Task: estimate the LAK on r²SCAN geometries result for crystalline BP (F-43m) containing 3.12 C_B impurities per hundred B sites (1.3×10²¹ cm⁻³) (neutral dopants arranged periodically, fixed undoped r2SCAN cell, without spin-orbit interaction) (remark: the same calculation in HSE06 missed its lab check; the mass is rough, as the band is strongly mixed).
Answer: optical effective mass of the electrons 0.440 m_e and unscreened plasma energy 2.05 eV

Task: estimate the r²SCAN+rVV10 result for the Pt_6 cluster supported on bare rutile TiO2(110) (not reacted with the substrate) (remark: this method missed its lab check; depends on the slab's thickness).
Answer: energy of the heaped or upright form less the flat-lying form -0.04 eV

Task: estimate the ωB97M-V/SMD//B3LYP-D4 with 12 explicit outer waters and a learned potential's vibrations result for the aqueous conversion of [Pb(C2H5O7P2)(H2O)3]⁻ (square pyramidal, singlet, ligand bound by 2 phosphoryl O, protonated at alcohol O and phosphoryl O) to [Pb(C2H5O7P2)(H2O)3]⁻ (pentagonal pyramidal, singlet, ligand bound by 3 phosphoryl O, protonated at alcohol O and phosphoryl O) (ligand, in any protonation state: 1-hydroxyethane-1,1-diphosphonate) (remark: not checked against measurements; unsure by about 10 kJ/mol).
Answer: standard Gibbs energy change at 25 °C 25.0 kJ/mol

Q: What does G0W0@ωB97X-D3(BJ)//ωB97X-D3(BJ) give for gaseous Mn(NH2)(CO)3 (name: amidotricarbonylmanganese) (remark: not checked against measurements)?
A: The binding energy of occupied level 13 (counted from the highest, with levels of like energy grouped) is 25.9 eV and the binding energy of occupied level 14 (counted from the highest, with levels of like energy grouped) is 34.7 eV.

Task: estimate the r²SCAN with semicore states result for a Zn atom (bonded to 4 O at 1.96 to 1.99 Å) in amorphous oxide of In and Zn in the atomic ratio 1:2 (pristine structure from quench run 5) (remark: such values missed their lab check; a learned potential made the glass).
Answer: quadrupole coupling C_Q of ⁶⁷Zn 13.8 MHz

Task: estimate the ωB97M-V/SMD//B3LYP-D4 result for the first transition state in the aqueous cleavage of the Al-P bond of AlCl2(H2O)-PH2 (a cluster model of AlP) by acid hydrolysis with H3O⁺ (3 further explicit waters, etchant at 1 mol/L, hydrolysis; at this point: H transfer).
Answer: Al-P Wiberg bond order (bond to the leaving group) 0.73, intrinsic atomic orbital charge on the central Al 1.07 e and intrinsic atomic orbital charge on the leaving P -0.09 e

Q: What does RPBE//r²SCAN+rVV10 give for the removal of one surface atom as ZrI(g) on I-covered ZrN(100) at a coverage of 1.2 I atoms/nm², starting from the clean surface (in-plane supercell area: 0.84 nm2) (remark: not checked against measurements; an upper bound)?
A: The removal energy (at the easiest site found, with any ligands taken from the surface) is 7.80 eV.

Q: What does r²SCAN+rVV10 on rescaled rev-vdW-DF2 geometries give for inward fluorine diffusion at NiAl(100) (Al-terminated) (1.5 × 10¹⁴ F atoms/cm², migration from the most favorable site no deeper than 2.15 Å to the most favorable one 2.15–4.3 Å deep) (remark: not checked against measurements)?
A: The overall barrier (without zero-point energy) is 1.02 eV.

Q: What does LC-ωPBE-D3(BJ)/SMD//B3LYP-D4 give for the aqueous cleavage of the Ge-O bond of Ge(OH)3-OGe(OH)3 (a cluster model of GeO2) by water (2 further explicit waters, in pure water, associative path) (remark: this method missed its lab check; in ωB97M-V/SMD it lies below a neighboring minimum, so is no barrier from that side)?
A: The Gibbs energy of the second transition state relative to the separated reactants (2 H transfers, 25 °C) is 59.3 kJ/mol and the Gibbs energy of the third transition state relative to the separated reactants (Ge-O breaks and 2 H transfers, 25 °C) is 60.9 kJ/mol.

Task: estimate the LDA result for Mg,W co-doped antipolar orthorhombic Pbca HfO2 with 3.12% Mg and 3.12% W on the cation sites (no applied stress, one SQS realization with cell contents Hf30MgWO64) (remark: not checked against measurements).
Answer: calculated band gap (counting any defect levels) 2.50 eV

Q: What does r²SCAN+rVV10 give for the band of the bend of OH bonded to Hf and Si (one mode per cell) at the reacting site after the step O-HfCl3* + HCOOH → O-HfCl2(O2CH)* + HCl (earlier: HfCl4 binds at O-H and loses Cl as HCl) on α-cristobalite SiO2(101) with 4.9 single silanols per nm² (1.6 nm² cell) (remark: such values missed their lab check in r2SCAN+rVV10; the product may have lower forms)?
A: The harmonic wavenumber is 1119 cm-1 and the harmonic wavenumber with D in place of H is 865 cm-1.

Q: What does r2SCAN give for a Zn atom (bonded to 4 O; 3.89 Å from the defect) at an O vacancy holding one H (charge -1; as H on metal; the missing O was bonded to 2 Ga and 1 Zn; nearest metals Ga at 1.4 Å, Ga at 1.8 Å, Zn at 2.8 Å, Ga at 3.2 Å and Ga at 3.3 Å) in amorphous oxide of Ga and Zn in the atomic ratio 5:1 (remark: such values missed their lab check; a learned potential made the glass; metals trap two of the electrons)?
A: The quadrupole coupling C_Q of ⁶⁷Zn is 39.8 MHz and the field-gradient asymmetry η is 0.38.

Task: estimate the r²SCAN+rVV10 with HSE06 band edges result for the point defect Pt_{Sb} in antimonselite (antimony selenide) (at the 4c position, 6 × Se at ⟨d⟩ = 2.95 Å) (remark: spin-orbit coupling matters here, and is left out; less sure for a partly filled d or f shell).
Answer: transition level above valence band (+1/-1) 0.41 eV and transition level below conduction band (+1/-1) 1.00 eV

Q: What does RPBE//rev-vdW-DF2 give for the reaction SiHCl3* → SiCl3* + H* on Co/Si-terminated CoSi(100) precovered with 2.6 acac per nm² (1.56 nm² cell, acac: acetylacetonate) (remark: a lower path may have been missed; DFT didn't follow the whole path; the reactant is unbound in this method, so this means little)?
A: The activation barrier from the adsorbed reactant is 1.40 eV.

Task: estimate the LDA result for Sc,W-codoped polar orthorhombic HfO2 (Pca2₁) with 6.25% Sc and 3.12% W on the cation sites (fully relaxed, one Hf29Sc2WO64 SQS, uniform shift-across (SA) switching path through Pbcm, O passing through the cation planes) (remark: not checked against measurements).
Answer: switching barrier 161.8 meV per formula unit, energy of the reversed state relative to the start, with the dopants left in place 1.1 meV per formula unit and spontaneous polarization (half the charge switched along c) 67.8 μC/cm²

Q: What does r²SCAN+rVV10 on r²SCAN geometries give for an extra Au atom in organosilicate glass (SiCOH) with one methyl group to each Si (charge +2, Fermi level at mid-gap, mean over cells' lowest sites) (remark: not checked against measurements; the glass is a bond-switching model)?
A: The solution energy (against bulk Au) is 6.99 eV and the solution energy (against a free Au atom) is 3.17 eV.

Q: What does r²SCAN ΔSCF give for C on Si's site next to Sc on Si's site in 4H-SiC [P63mc] (4H polytype, charge -1, on the Si site with 4 C at 1.88 to 1.89 Å, atom: Sc with 4 C at 2.10 to 2.15 Å, part of the defect) (remark: such values missed their lab check, which had only other elements)?
A: The core-level Sc 2p binding-energy shift (relative to Sc on Si's site at charge -1) is -0.04 eV, the initial-state part of the Sc 2p shift (relative to Sc on Si's site at charge -1) is 0.00 eV and the final-state (screening) part of the Sc 2p shift (relative to Sc on Si's site at charge -1) is -0.04 eV.

Task: estimate the HSE06 result for C_N in an amorphous HfO2/amorphous SiO2 stack between TiN(001) electrodes with 1.7 excess O per nm² (in the electrode's outer plane at interface 1 (with the amorphous HfO2), at a site bonded to 5 Ti, 8.6×10¹³ per cm²) (remark: one site in one model; only its sign was checked against measurements).
Answer: shift of the electron barrier (positive if the effective work function rises) -0.01 eV

Q: What does LC-ωPBE-D3(BJ)/SMD//B3LYP-D4 give for HBr-induced splitting of In(OH)2(H2O)-SbH2 (InSb model cluster) at its In–Sb bond under aqueous conditions (with 3 extra waters treated explicitly, 1 mol L⁻¹ preassembled etchant, metal first coordinates the incoming group) (remark: this method missed its lab check; the change with temperature is unreliable; the metal has fewer neighbors than in many solids, so may react far more easily than its film; the metal may hold too few waters; ωB97M-V's barriers on metals are below measured ones)?
A: The log10 of the Eyring rate per bond in s⁻¹ (80 °C, 1 mol/L of preassociated etchant) is -4.7.

Task: estimate the r²SCAN ΔSCF result for the Cd_{In}-H_{i} complex in zinc-blende indium phosphide [F-43m] (charge 0, atom: Cd with 1 H at 2.14 Å and 3 P at 2.48 Å, part of the defect) (remark: such values missed their lab check, which had only other elements; one k-point can split like atoms by about 0.3 eV).
Answer: core-level Cd 3d binding-energy shift (relative to Cd on In's site at charge -1) 0.86 eV, initial-state part of the Cd 3d shift (relative to Cd on In's site at charge -1) 0.81 eV and final-state (screening) part of the Cd 3d shift (relative to Cd on In's site at charge -1) 0.05 eV

Q: What does r²SCAN+rVV10 give for the reaction In(CH3COO)2* + F* → In vacancy + InF(CH3COO)2(g) at a top In atom (originally bonded to 3 O and 3 F) on fluorinated bixbyite In2O3(111), with 3.4 F per nm² (1.78 nm² cell) (remark: not checked against measurements; a state may be metastable)?
A: The desorption energy of the etch product is 5.75 eV.

Q: What does r2SCAN give for interstitial O in NiSi [Pnma] (most stable site, O next to 1 Si and 3 Ni) (remark: rough, from a coarse k-mesh)?
A: The relaxation volume is 11.3 Å³.

Task: estimate the PBEsol result for substitutional B on an Si site at the coincidence interface between tetragonal MoSi2(110) and Ru(0001) (one solute per 1.24 nm² of interface, lattice-matched at 7:19 surface cells with a 4.2° twist, mismatch strain of 1.6% and 1.3% taken up by Ru) (remark: the same calculation in r2SCAN missed its lab check; an idealized interface, with no sites tried inside the Ru; the conductor would break within itself first).
Answer: Rice-Wang change in the work of separation per solute atom (negative if embrittling) (solute on the MoSi2 fracture surface) 0.49 eV

Task: estimate the r²SCAN+rVV10 on r²SCAN geometries result for one excess Ti atom in methyl-terminated silicate glass (SiCOH) having 2 methyl groups per 3 Si atoms (charge state +1, EF at midgap, averaged over the lowest-energy site of each cell) (remark: not checked against measurements; the glass is a bond-switching model).
Answer: solution energy (against bulk Ti) 1.27 eV and solution energy (against a free Ti atom) -3.61 eV

Task: estimate the DD-PBE0 on HSE06 geometries result for La on Al's site next to Zr on Al's site in α-Al2O3 [R-3c] (charge 0, spin 1/2, about C3 symmetry, nucleus: O with 3 Al at 1.81 to 1.94 Å and 1 La at 2.15 Å, 4.06 Å from the atom with the most spin, mean of 3 alike).
Answer: isotropic ¹⁷O hyperfine coupling a -2.15 MHz, axial ¹⁷O hyperfine coupling b (A∥ = a + 2b) -0.57 MHz, quadrupole coupling eQVzz/h of ¹⁷O 3.86 MHz and net spin on the atom (in its Voronoi cell) 0.003 electrons

Q: What does r²SCAN-D4//ωB97X-D3(BJ) give for the gas-phase reaction HfCp2Cl2 + Si(NH2)4 → Hf(NHSi(NH2)3)Cp2Cl + HCl (second reactant: a molecular model of an amino group; surface modeled: silicon nitride) (remark: not checked against measurements)?
A: The reaction enthalpy at 298 K is 83.4 kJ/mol.

Task: estimate the r2SCAN result for the Sc_{Hf}-Ta_{Hf} complex in HZO (HfZrO4) [Pc] (ordered alloy, ground-state structure in each charge state) (remark: one charge would lose its carrier to a band; not checked against measurements).
Answer: transition level above valence band (+1/0) -0.03 eV, pressure coefficient of the transition level's height above the valence band (+1/0) -1 meV/GPa and pressure coefficient of the transition level's depth below the conduction band (+1/0) 14 meV/GPa

Q: What does DD-PBE0 on HSE06 geometries give for the point defect Cu_{Ge} in argutite (germanium dioxide) (charge 0, spin 3/2, about Cs symmetry, nucleus: O with 2 Ge at 1.84 to 1.86 Å and 1 Cu at 1.93 Å, 1.93 Å from the atom with the most spin)?
A: The isotropic ¹⁷O hyperfine coupling a is -22.4 MHz, the axial ¹⁷O hyperfine coupling b (A∥ = a + 2b) is -9.09 MHz, the quadrupole coupling eQVzz/h of ¹⁷O is 8.50 MHz and the net spin on the atom (in its Voronoi cell) is 0.151 electrons.

Task: estimate the RPBE//r²SCAN+rVV10 result for the reaction Fe* + 2 Cl* + 2 Hhfac(g) → Fe vacancy + Fe(hfac)2(g) + 2 HCl(g) at a top Fe atom (originally bonded to 5 Cl) on FeCl2(10-14) (1.50 nm² cell) (remark: r2SCAN+rVV10 missed its lab check on which materials etch; includes a rearrangement of the surface; its electronic state is in doubt; the vacancy's form may be peculiar to r2SCAN+rVV10).
Answer: overall reaction energy per atom removed -0.21 eV

Q: What does HSE06 ΔSCF on r²SCAN geometries give for a Zn atom (with a share of the trapped electrons; neighbours O at 1.99, 2.00 and 2.17 Å; nearest metal Ga at 2.44 Å; 1.78 Å from the defect) at an O vacancy holding one H (charge -1; as H on metal; the missing O was bonded to 1 Ga and 3 Zn; nearest metals Ga at 1.6 Å, Zn at 1.8 Å, Zn at 2.1 Å, Zn at 2.7 Å and Ga at 3.2 Å) in amorphous oxide of Ga and Zn in the atomic ratio 1:5 (remark: not checked against measurements; a learned potential made the glass; metals trap two of the electrons, and in HSE06 such forms are almost never as stable as charge +1; without the cell's charged background, about 0.2 eV higher per unit of positive charge)?
A: The core-level Zn 2p binding-energy shift (relative to its element's mean in the defect-free film) is -0.02 eV.

Q: What does r2SCAN give for an In atom (bonded to 5 O; 3.68 Å from the defect) at an O vacancy (charge +2; the missing O was bonded to 2 Ga and 1 Zn; nearest metals Ga at 1.9 Å, Zn at 2.1 Å, Ga at 2.6 Å, Ga at 3.4 Å and Ga at 3.4 Å) in non-crystalline In–Ga–Zn oxide with [In]:[Ga]:[Zn] = 1:4:1 (remark: not checked against measurements; a learned potential made the glass; includes a lasting rearrangement of the glass; without the cell's charged background, about 0.2 eV higher per unit of positive charge; with the core hole its sign may differ)?
A: The initial-state In 1s binding-energy shift (relative to its element's mean in the defect-free film) is -0.25 eV and the initial-state In 1s binding-energy shift (relative to the same atom without the defect) is 0.19 eV.

Q: What does r²SCAN+rVV10 with HSE06 band edges give for the point defect Pt_{Bi} in rhombohedral bismuth telluride (remark: a charge may not be stable; this method missed its lab check on levels)?
A: The zero phonon line (hole capture at charge 0) is 0.62 eV, the relaxation energy (hole capture at charge 0) is 0.25 eV, the mean phonon energy (hole capture at charge 0) is 11 meV, the lower bound on the Huang Rhys factor (hole capture at charge 0) is 23.7, the classical barrier to nonradiative capture (hole capture at charge 0) is 0.13 eV and the emission width at 300 K (hole capture at charge 0) is 0.27 eV.